Simulation summary

DFT-PBEsol run on LaRuNAs in P4/nmm, (100) surface, 4.0 Å film finished: N(E) within ~0.2 eV of EF = 0.641 states/eV per atom
DFT-r2SCAN run on Tl2PtCl4Br2 in I4/mmm, No. 139 finished: ΔHf = -0.94 eV per atom
MS1 run on Ca4Sb2S in I-42d, No. 122, neutral Ca_i center, 28-atom cell (remark: doubtful) finished: total spin moment per cell = 1.991 μ_B
DFT (LDA) run on HfSnSe2Te2 in C2/m, No. 12, (010) surface, 7.7 Å film finished: electron affinity = 5.25 eV
DD-RSH-CAM run on K2NiF4-type Rb2NiF4, Fe_Ni center, 1 in 4 finished: calculated electronic gap between occupied and empty levels = 6.629 eV, total spin moment per cell = 2 μ_B, largest on-site spin moment = 3.664 μ_B
r²SCAN+D3(BJ) run on ZrTiSe3Te in P3m1, No. 156, Ga_Ti center, 1 in 4 finished: ΔE_sub = 2.65 eV
r²SCAN+SOC run on Cr3Si-type Nb3Pt, Ge_Nb center, 1 in 24 (remark: doubtful: it includes the strain energy of another functional's geometry) finished: ΔE_sub = 0.10 eV
r²SCAN+SOC run on TiIrPdCu in F-43m, (110) surface, 8.5 Å film (remark: doubtful: it includes the strain energy of another functional's geometry) finished: surface energy σ = 2.06 J/m²
DFT-PBEsol run on Cd3HgTe4 in P3m1 finished: calculated Eg^dir = 0.175 eV; vs observed: Cd0.75Hg0.25Te (alloy, F-43m): optical gap = 1.15 eV (film, electrodeposited as x = 0.72, annealed at 300 C with Hg loss, optical absorption)
DFT-PBEsol run on Cs6AlSb3 in P21/m, (010) surface, 9.7 Å film finished: surface energy σ = 0.26 J/m²
DFT-PBEsol run on RbGa2F7 in Cmmm finished: ε∞ (isotropic average) = 2.457, long-wavelength index of refraction (isotropic average) = 1.567
DFT-r2SCAN run on La6Rh2CoAu in R3, Pt substituting for Rh (next to 1 Au and 6 La), 1 in 8 finished: a-axis lattice constant = 7.179 Å, lattice constant c = 19.98 Å, mean distance between the dopant and its 7 nearest neighbours = 2.995 Å, volume change per atom = 0.289 %
mBEEF run on InGa2Al4N7 in R3m, No. 160, neutral Va_Al center (site 4 of 4), 42-atom cell (remark: doubtful: the moment doesn't fit the electron count, so bands are partly filled on this k-mesh) finished: total spin moment per cell = 2.749 μ_B, largest on-site spin moment = 0.582 μ_B
HSE12s run on Ta2Mo3 in R-3m, No. 166, (0001) surface, 18.5 Å film finished: calculated bandgap energy = 0.00 eV
r²SCAN+D3(BJ) run on AlB4P3As2 in R3m, No. 160, Ge_P center (site 1 of 3), 1 in 12 finished: ΔE_sub = 1.51 eV
DFT-r2SCAN run on CaZnGe in P63/mmc, No. 194, (11-20) surface, 4.2 Å film finished: electron affinity = 3.17 eV